Computed values

Na2Hg2CSe (P-6m2) by DFT-r2SCAN (remark: doubtful: it includes the strain energy of another functional's geometry) -> energy of formation 0.45 eV/atom
SnZnAg$_2$S$_4$ (I$\bar{4}$2m) by PET-MAD-S 1.6 (machine-learned potential) -> energy of formation -0.51 eV/atom
SnBaS$_2$ (P2$_1$/c) by SevenNet-0 (machine-learned potential) -> energy of formation -1.32 eV/atom
ilmenite-type MnZnO$_3$ by DFT-PBEsol -> energy of formation -1.68 eV/atom
Zr$_2$S$_2$SeTe, two-dimensional crystal by DFT-PBE -> energy of formation -1.20 eV/atom
kyanite (Al$_2$SiO$_5$) (P$\bar{1}$) by DFT-PBEsol -> energy of formation -3.02 eV/atom; vs lab value: formation enthalpy = -2594 kJ/mol (kyanite, 298 K)
HgY (Fm$\bar{3}$m) by PET-OMat-S (machine-learned potential) -> energy of formation -0.27 eV/atom
CrCdO$_2$ (P2$_1$/m) by DFT-PBE -> energy of formation -1.14 eV/atom
L12 AuPd3 (Pm-3m) by DFT-PBE -> energy of formation -0.04 eV/atom
K$_2$Be$_2$AsBi (P$\bar{6}$m2) by DFT-PBEsol -> energy of formation -0.17 eV/atom
AlGa$_2$InO$_6$ (Cm) by optB88-vdW (remark: doubtful: it includes the strain energy of another functional's geometry) -> energy of formation -2.14 eV/atom
NiFeV$_2$S$_2$ (Pm) by PET-OMat-S (machine-learned potential) -> energy of formation -0.36 eV/atom
GeSiC$_2$ (P$\bar{6}$m2) by MACE-MPA-0 (machine-learned potential) (remark: doubtful: it includes the strain energy of another functional's geometry) -> energy of formation 0.61 eV/atom
ZnMg$_6$O$_7$ (R$\bar{3}$m) by DFT-PBE (remark: doubtful: it includes the strain energy of another functional's geometry) -> energy of formation -2.48 eV/atom
NiAs-type BiPt by DFT-PBE (remark: doubtful: it includes the strain energy of another functional's geometry) -> energy of formation -0.27 eV/atom
CrSe (P6$_3$mc) by DFT-PBE -> energy of formation -0.17 eV/atom
ScLuMg$_6$ (P$\bar{6}$m2) by DFT-PBEsol -> energy of formation -0.02 eV/atom
SnCd$_4$SeTe$_4$ (P4mm) by MACE-MPA-0 (machine-learned potential) (remark: doubtful: it includes the strain energy of another functional's geometry) -> energy of formation 0.00 eV/atom
Al$_4$NiPtRu$_2$ (R$\bar{3}$m) by DFT (LDA) -> energy of formation -0.81 eV/atom
Bi$_2$LiCsO$_6$ (R32) by SevenNet-0+D3(BJ) (machine-learned potential) -> energy of formation -1.09 eV/atom
Co$_8$Mn$_4$Nd (I4/mmm) by DFT-PBE -> energy of formation 0.05 eV/atom
AuRb$_5$Se$_3$ (P$\bar{6}$2m) by PET-MAD-S 1.6 (machine-learned potential) -> energy of formation -0.99 eV/atom
AlGa$_2$NP$_2$ (Imm2) by SevenNet-0 (machine-learned potential) -> energy of formation -0.41 eV/atom
Mn3SeO6 (R-3) by TPSS (remark: doubtful: it includes the strain energy of another functional's geometry) -> energy of formation -1.21 eV/atom